DFT results

amorphous InGaZnO4, Ga atom (with a share of the trapped electrons; neighbours O at 1.89 and 1.95 Å; H at 1.62 Å; nearest metal In at 2.61 Å; 1.59 Å from the defect) at an O vacancy with one H 2.6 Å away (charge -1; as H on metal; the missing O was bonded to 1 In, 1 Ga and 1 Zn; the metals nearest to the vacant site are In at 1.5 Å, Ga at 1.6 Å, Ga at 2.6 Å, Ga at 3.5 Å and Ga at 3.6 Å); HSE06 on r2SCAN geometries (remark: such values missed their lab check; a learned potential made the glass; the structure isn't a minimum in HSE06; metals trap two of the electrons, and in HSE06 such forms are almost never as stable as charge +1); ⁷¹Ga quadrupole coupling C_Q (eQV_zz/h): -23.8 MHz; EFG tensor asymmetry: 0.81
amorphous In-Ga-Zn-O (In:Ga:Zn = 1:4:1), Ga atom (bonded to 5 O; 3.23 Å from the defect) at an O vacancy (charge +2; the missing O was bonded to 1 In, 1 Ga and 1 Zn; nearest metals Ga at 2.4 Å, Zn at 2.6 Å, In at 2.6 Å, Ga at 2.8 Å and Ga at 2.9 Å); HSE06 on r2SCAN geometries (remark: such values missed their lab check; a learned potential made the glass); ⁷¹Ga quadrupole coupling C_Q (eQV_zz/h): 12.8 MHz
amorphous In-Ga-O with In:Ga = 1:2, Ga atom (bonded to 5 O; 3.72 Å from the defect) at an O vacancy holding one H (charge -1; as H on metal; the missing O was bonded to 2 In and 2 Ga; nearest metals In at 1.8 Å, Ga at 2.0 Å, In at 2.1 Å, Ga at 2.5 Å and Ga at 3.7 Å); LAK on r2SCAN geometries (remark: such values missed their lab check; a learned potential made the glass; metals trap two of the electrons, and in HSE06 such forms are almost never as stable as charge +1); ⁷¹Ga quadrupole coupling C_Q (eQV_zz/h): -15.9 MHz
amorphous Ga2O3, Ga atom (neighbours O at 1.85, 1.88 and 1.88 Å; H at 1.66 Å; nearest metal Ga at 2.97 Å; 1.66 Å from the defect) at an O vacancy holding two H (charge 0; as two H on metals; the missing O was bonded to 3 Ga; nearest metals Ga at 1.8 Å, Ga at 1.9 Å, Ga at 2.0 Å, Ga at 2.8 Å and Ga at 3.2 Å); HSE06 on r2SCAN geometries (remark: such values missed their lab check; a learned potential made the glass); ⁷¹Ga quadrupole coupling C_Q (eQV_zz/h): -14.1 MHz; EFG tensor asymmetry: 0.64
amorphous Ga-Zn oxide (Ga:Zn = 5:1), Ga atom (bonded to 5 O at 1.85 to 2.06 Å), defect-free, quenched sample 3; LAK on r2SCAN geometries (remark: such values missed their lab check; a learned potential made the glass; the sign means little, as η is near 1); ⁷¹Ga quadrupole coupling C_Q (eQV_zz/h): -13.5 MHz
amorphous In-Ga-O with In:Ga = 1:5, Ga atom (bonded to 5 O; 3.71 Å from the defect) at an O vacancy holding one H (charge +1; as H on metal; the missing O was bonded to 3 Ga; nearest metals Ga at 2.0 Å, Ga at 2.1 Å, Ga at 2.2 Å, In at 3.5 Å and In at 3.7 Å); LAK on r2SCAN geometries (remark: such values missed their lab check; a learned potential made the glass); ⁷¹Ga quadrupole coupling C_Q (eQV_zz/h): 13.4 MHz
amorphous Ga-Zn-O with Ga:Zn = 2:1, Ga atom (bonded to 4 O; 2.88 Å from the defect) at an O vacancy holding one H (charge +1; as H on metal; the missing O was bonded to 2 Ga and 1 Zn; nearest metals Ga at 1.7 Å, Zn at 3.0 Å, Ga at 3.0 Å, Ga at 3.2 Å and Ga at 3.5 Å); DFT-r2SCAN (remark: such values missed their lab check; a learned potential made the glass; includes a lasting rearrangement of the glass); ⁷¹Ga quadrupole coupling C_Q (eQV_zz/h): 15.0 MHz; EFG tensor asymmetry: 0.71
amorphous In-Ga-Zn-O (In:Ga:Zn = 2:3:1), Ga atom (neighbours O at 1.84, 1.85 and 1.89 Å; H at 1.55 Å; nearest metal Ga at 3.00 Å; 1.55 Å from the defect) at an O vacancy holding two H (charge 0; as two H on metals; the missing O was bonded to 1 In and 2 Ga; nearest metals In at 1.9 Å, Ga at 2.0 Å, Ga at 2.5 Å, Ga at 3.2 Å and Ga at 3.6 Å); HSE06 on r2SCAN geometries (remark: such values missed their lab check; a learned potential made the glass; includes a lasting rearrangement of the glass); ⁷¹Ga quadrupole coupling C_Q (eQV_zz/h): -19.6 MHz; EFG tensor asymmetry: 0.26
amorphous In-Ga-Zn oxide (In:Ga:Zn = 1:1:2), Ga atom (bonded to 4 O and 1 H; to 4 O without the defect; 1.76 Å from the defect) at interstitial H (charge -1; as H on metal; nearest metals Zn at 1.6 Å, Ga at 1.8 Å, Zn at 2.9 Å, Ga at 3.0 Å and Ga at 3.3 Å); LAK on r2SCAN geometries (remark: such values missed their lab check; a learned potential made the glass; usually not the lowest form at this charge; includes a lasting rearrangement of the glass); ⁷¹Ga quadrupole coupling C_Q (eQV_zz/h): -10.9 MHz
amorphous In-Ga-O with In:Ga = 2:1, Ga atom (bonded to 4 O at 1.80 to 1.89 Å) (the lower in coupling of 2 such), defect-free, melt-quenched sample 6; LAK on r2SCAN geometries (remark: such values missed their lab check; a learned potential made the glass); ⁷¹Ga quadrupole coupling C_Q (eQV_zz/h): 16.7 MHz
amorphous Ga-Zn-O with Ga:Zn = 1:2, Ga atom (bonded to 4 O at 1.83 to 2.05 Å), defect-free, melt-quenched sample 7; LAK on r2SCAN geometries (remark: such values missed their lab check; a learned potential made the glass); ⁷¹Ga quadrupole coupling C_Q (eQV_zz/h): 27.4 MHz
amorphous Ga-Zn-O with Ga:Zn = 1:1, Ga atom (bonded to 4 O; 3.56 Å from the defect) at an O vacancy holding one H (charge -1; as H on metal; the missing O was bonded to 2 Ga and 1 Zn; nearest metals Ga at 1.7 Å, Ga at 2.0 Å, Zn at 2.2 Å, Ga at 3.6 Å and Ga at 3.6 Å); HSE06 on r2SCAN geometries (remark: such values missed their lab check; a learned potential made the glass; metals trap two of the electrons); ⁷¹Ga quadrupole coupling C_Q (eQV_zz/h): -12.4 MHz
amorphous In-Ga-Zn-O (In:Ga:Zn = 3:2:1), Ga atom (neighbours O at 1.85, 1.89, 1.97 and 2.18 Å; H at 1.67 Å; nearest metal In at 3.05 Å; 1.67 Å from the defect) at an O vacancy holding one H (charge +1; as H on metal; the missing O was bonded to 1 In, 1 Ga and 1 Zn; nearest metals Ga at 1.7 Å, In at 2.0 Å, Zn at 3.2 Å, Ga at 3.2 Å and In at 3.7 Å); LAK on r2SCAN geometries (remark: such values missed their lab check; a learned potential made the glass; includes a lasting rearrangement of the glass); ⁷¹Ga quadrupole coupling C_Q (eQV_zz/h): 13.0 MHz; EFG tensor asymmetry: 0.76
amorphous In-Ga-Zn oxide (In:Ga:Zn = 2:1:2), Ga atom (bonded to 4 O; 2.72 Å from the defect) at interstitial H (charge -1; as a hydroxyl; nearest metals In at 2.6 Å, In at 2.7 Å, Ga at 2.7 Å, In at 2.8 Å and In at 3.0 Å); HSE06 on r2SCAN geometries (remark: such values missed their lab check; a learned potential made the glass; it may ionize in a larger cell; metals trap two of the electrons, and in HSE06 such forms are almost never as stable as charge +1; includes a lasting rearrangement of the glass); ⁷¹Ga quadrupole coupling C_Q (eQV_zz/h): 33.8 MHz
amorphous In-Ga-Zn oxide (In:Ga:Zn = 1:2:1), Ga atom (neighbours O at 1.93, 1.94, 1.95 and 2.14 Å; H at 1.59 Å; nearest metal Zn at 2.88 Å; 1.59 Å from the defect) at an O vacancy holding one H (charge -1; as H on metal; the missing O was bonded to 1 In, 1 Ga and 1 Zn; nearest metals In at 1.6 Å, Zn at 1.9 Å, Ga at 2.1 Å, Ga at 3.1 Å and Ga at 3.3 Å); DFT-r2SCAN (remark: such values missed their lab check; a learned potential made the glass; it may ionize in a larger cell; metals trap two of the electrons, and in HSE06 such forms are almost never as stable as charge +1; includes a lasting rearrangement of the glass); ⁷¹Ga quadrupole coupling C_Q (eQV_zz/h): -11.9 MHz; EFG tensor asymmetry: 0.71
amorphous In-Ga oxide (In:Ga = 1:1), Ga atom (bonded to 4 O; 3.48 Å from the defect) at an O vacancy with one H 3.0 Å away (charge +1; as H on metal; the missing O was bonded to 2 In and 2 Ga; the metals nearest to the vacant site are In at 2.2 Å, Ga at 2.4 Å, Ga at 2.4 Å, In at 2.8 Å and Ga at 3.4 Å); DFT-r2SCAN (remark: such values missed their lab check; a learned potential made the glass); ⁷¹Ga quadrupole coupling C_Q (eQV_zz/h): -14.5 MHz; EFG tensor asymmetry: 0.70